Computed values

At the r2SCAN meta-GGA level, the C-doped Σ13 (510)[001] symmetric tilt grain boundary of bcc W (interstitial impurity, 1.3 impurity atoms per nm²) shows a shortest C-W distance of 2.27 Å, a Bader charge of the C solute of -1.59 e and an expansion normal to the boundary, relative to the clean one of 0.02 Å.